Simulation summary

Compound; Method; Remark; Result
one adsorbed chromium atom at a step with a triangular microfacet (B type) on the (111) surface of silver; transition-state theory on PBEsol with r2SCAN+rVV10's prefactor; "the same calculation in r2SCAN+rVV10 missed its lab check on barriers; the prefactor is assumed, and may be tenfold off"; "rate per path of descending the step by exchange (25 °C) 3.1e+09 s⁻¹; rate per path of descending the step by exchange (100 °C) 1.1e+10 s⁻¹; rate per path of descending the step by exchange (250 °C) 4.5e+10 s⁻¹"
a single Zr adatom at a B step (with a triangular microfacet) of Zr(0001); transition-state theory on PBEsol; "the same calculation in r2SCAN+rVV10 missed its lab check on barriers; the prefactor is assumed, and may be tenfold off"; "rate per path of descending the step by exchange (25 °C) 8.7e+08 s⁻¹; rate per path of descending the step by exchange (100 °C) 3.8e+09 s⁻¹; rate per path of descending the step by exchange (250 °C) 2e+10 s⁻¹; rate per path of descending the step by exchange (400 °C) 5e+10 s⁻¹"